First-principles data

crystal & space group & theory & remark & formation energy [eV per atom] \\
\hline
AlMg2Ca3 & P4/mmm, No. 123 & r²SCAN & - & -0.12 \\
Ti2TaHfN2 & Pm, No. 6 & TM & - & -1.26 \\
GeSSe & P21/m, No. 11 & LDA & doubtful: it includes the strain energy of another functional's geometry & -0.24 \\
InCsS2 & I-4m2, No. 119 & MACE-MPA-0 (machine-learned potential) & - & -0.92 \\
ordered Cd0.25Hg0.75Se0.75Te0.25 & R3m, No. 160 & r²SCAN & - & -0.35 \\
Sc4P3Se & I4/mmm, No. 139 & optB86b-vdW & - & -1.65 \\
Ag2In & Cm & HSE & - & -0.05 \\
Hg2Zn3S3Te2 & Cm & r²SCAN & - & -0.54 \\
Cs2CaI4 & I4/mmm & MS2 & doubtful: it includes the strain energy of another functional's geometry & -1.81 \\
K2MgGeSe2S2 & C2 & PET-MAD-S 1.6 (machine-learned potential) & - & -1.20 \\
GaAg2BS4 & I-4, No. 82 & revTPSS & doubtful: it includes the strain energy of another functional's geometry & -0.31 \\
SnPtBaSi2 & I4mm, No. 107 & r2SCAN+SOC & - & -0.62 \\